First-principles data

| Formula | Space group | Functional | Result |
|---|---|---|---|
| Ni₈RhTe₈ | Fm-3m, no. 225 | DFT (r2SCAN) | reflectance at a wavelength of 450 nm 43 %; reflectance at a wavelength of 550 nm 58 %; reflectance at a wavelength of 633 nm 58 %; reflectance at a wavelength of 650 nm 58 % |
| Ru₂Sc₄SnZn | R-3m, no. 166 | DFT (r2SCAN) | ρλ along the worst axis 18.0 ×10⁻¹⁶ Ω m² |
| AlO₆Sb₂ | P321, no. 150 | DFT (r2SCAN) | Drude plasma frequency 2.21 eV; Fermi velocity v_F (rms) 3.58 ×10⁵ m/s; ρλ 40.8 ×10⁻¹⁶ Ω m²; lowest plasma frequency ω_p 1.72 eV; maximum Drude plasma frequency 2.96 eV; resistivity–mean free path product along the best axis 24.0 ×10⁻¹⁶ Ω m² |
| Te₈Ti₄V | R-3m, no. 166 | r²SCAN+rVV10 | V/N 27 Å³ per atom |
| Ba₄InNb₃O₁₂ | Im-3m, no. 229 | DFT (r2SCAN) | Drude plasma frequency 1.66 eV; Fermi velocity v_F (rms) 2.29 ×10⁵ m/s; ρλ 43.4 ×10⁻¹⁶ Ω m²; degree of spin polarization of the current 100 % |
| Ca2Ag4Al5 | Fmmm | DFT (r2SCAN) | C11 143 GPa; C12 47.1 GPa; C13 45.5 GPa; C22 92.9 GPa; C23 45.2 GPa; C33 135 GPa |
| ClF₂La | Cmcm, no. 63 | hybrid DFT (HSE06) | calculated energy gap 6.7 eV |
| Ba3Mg2Au4Zn2 | P-3m1 | DFT (r2SCAN) | width of the hyperbolic region 0.00 eV; mean imaginary part of the interband dielectric function from 800 to 2500 nm 33 |
| Ba3Au8 | Immm | DFT (r2SCAN) | ratio of absorption cross-section to particle volume for a small sphere suspended in water at wavelengths of 400 to 700 nm 26 μm²/μm³; ratio of absorption cross-section to particle volume for a small sphere suspended in water at wavelengths of 700 to 1350 nm 7.5 μm²/μm³ |
| KCu2AsS3 | P-1 | hybrid DFT (HSE06) | calculated smallest direct band-gap energy E_g,dir 2.20 eV; calculated SOC-corrected band gap 2.15 eV |
| TiZn5 | Immm | DFT (r2SCAN) | Ti-3d N(E_F) per eV per Ti atom 1.79; Zn-3d N(E_F) per eV per Zn atom 0.012 |
| K2PtBr6 | C2/m | r²SCAN+rVV10 shifted to the HSE06 gap | zero-frequency electronic refractive index 2.14; ε_inf 4.59; real part of the complex refractive index at 589 nm 2.35; Δn (long-wavelength limit) 0.012; birefringence (λ = 589 nm) 0.024; optical absorption edge at 1 μm⁻¹ (direct transitions only) 2.52 eV |